tetragonal ZrO₂, Al-for-Zr substitution (AlZr) | HSE06 | magnitude of the Al displacement from its lattice site for defect charge +3 0.45 Å